First-principles data

With PBEsol+DMFT, we obtain for the Fe-Ir-Al compound Fe₄IrAl₅ (#123) a calculated band gap of 0.0 eV.
Calculations on AgAu₂In₄Pd₄Zn (#8) with r²SCAN yield a crystallographic density Dx of 11.57 g/cm3, an average nearest-neighbor distance of 2.726 angstrom, a cell parameter a of 13.97 angstrom, a unit-cell edge length b of 4.515 angstrom, a c of 7.952 angstrom and a lattice angle β of the conventional cell of 123.8 degrees.